Calculated properties

Within PBEsol, Hf4CN3 (C2/c) ([010]–[100] shear strain: +4.5%) is found to have a DOS within ~0.4 eV of EF of 0.258 states/eV per atom, an elastic strain energy of 12.99 meV per atom and a τ_shear of 8.028 GPa. Ir3Al3Si (R-3m) (on the lattice of Co3Al3Si) was studied in HSE06, where its computed VBM–CBM gap equals 0.00 eV. Within PBEsol, Co4Pt5Cu (P4/mmm) (ε_biax = +3% in the (001) plane) is found to have a lattice parameter a of 2.753 angstrom, a length of lattice vector c of 17.53 angstrom, a density of 15.93 g/cm3, a mean nearest-neighbour distance of 2.607 angstrom, a shortest bond length from Pt to its first coordination sphere of 2.584 angstrom and a first-shell Pt bond distance (max.) of 2.753 angstrom. Te3MoO12 (Pmmm) was studied in rSCAN, where its DOS within ~0.4 eV of EF equals 0.216 states/eV per atom.